| crystal | space group | case | functional | remark | surface energy [J/m²] |
|---|---|---|---|---|---|
| (201)-oriented AlCNSi surface | Pmm2, No. 25 | - | r²SCAN+rVV10 | may be polar | 3.00 |
| (210)-oriented cubic perovskite lead titanate surface | - | - | r2SCAN | - | 0.84 |
| Ti3NbAl2 | P-3m1 | (10-13) surface | PBEsol | - | 2.24 |
| SrInI3 | Cmcm | (021) surface | r²SCAN+rVV10 | perhaps lowered by a distortion | 0.22 |
| (210)-oriented Cs3S3Sb surface | P2_13, No. 198 | - | r²SCAN+rVV10 | perhaps lowered by a distortion | 0.31 |
| vanadium boride V3B2 | P4/mbm, No. 127 | (111) slab | r2SCAN | - | 3.81 |
| barium aluminum silicide BaAl3Si | I4mm, No. 107 | (112) slab | r2SCAN | - | 0.66 |
| Hf3V2Ga6 intermetallic | Pmmn, No. 59 | (011) slab | r2SCAN | - | 1.76 |
| (110)-oriented Al2MgN4Si surface | I-42m, No. 121 | - | r²SCAN+rVV10 | - | 2.57 |
| TaNbO4 | P21 | (010) surface | r2SCAN | - | 1.35 |
| Ti3CuGa2 | Cmmm | (010) surface | r2SCAN | - | 1.61 |
| K2ZnSiTe4 | I-42m | (110) surface | r2SCAN | may be polar | 0.70 |
| scandium indium telluride ScInTe3 | R3m, No. 160 | (11-20) slab | r²SCAN+rVV10 | - | 0.59 |
| Ti3SiC2 | P63/mmc | (10-10) surface | r2SCAN | - | 2.07 |
| NbNiAl intermetallic | Imma, No. 74 | (211) slab | r2SCAN | - | 2.51 |
| yttrium iridium oxide Y3IrO6 | R-3, No. 148 | (21-31) slab | r2SCAN | - | 1.31 |